Calculated properties

r2SCAN+D3(BJ) gives PtS₂Cl₂ in C2/m, #12 (+1.6% [010] uniaxial strain) an E_strained − E_unstrained of 1.765 meV per atom and an applied uniaxial stress (σ > 0 for tension) of 1.691 GPa.
PET-OMat-S (machine-learned potential) predicts that Al₄PAs₂Sb in I4̄2m, #121 (+3% [100] uniaxial strain) (remark: without LO-TO splitting) has a highest-frequency Γ mode without LO–TO splitting of 388 cm⁻¹.
r2SCAN+D3(BJ)-ATM predicts that BeO in P4₂/mnm, #136 has an εs of 6.7. Experiment gives BeO (P63mc) a static permittivity of 7 (ceramic, at 10 MHz).
GGA-PBEsol gives C14 Be₂W an average DOS within approximately ±0.4 eV of the Fermi level of 0.245 states/eV per atom.